Calculated properties

When Ag2BiTe3 in Cmcm is calculated with r2SCAN+rVV10, the unscreened plasma energy of free electrons is 3.93 eV, the least unscreened plasma energy over polarisations is 3.52 eV, the lowest plasmon is 14.71 eV, the plasmonic quality −ε1/ε2 at 633 nm is 0.02, the sunlight absorbed by an opaque piece is 37 % and the daylight through a 10 nm film is 26 %.
We ran r2SCAN meta-GGA on Ca6PdGe2 in P-62m and found that its electrons per atom (filled shells, Pd 4d) is 9.7, its band centre from the Fermi level (filled shells, Pd 4d) is -2.91 eV, its electrons per atom (filled shells, Ge 4s) is 1.8, its band centre from the Fermi level (filled shells, Ge 4s) is -7.63 eV, its electrons per atom (filled shells, Ge 4p) is 4.3 and its band centre from the Fermi level (filled shells, Ge 4p) is -1.28 eV.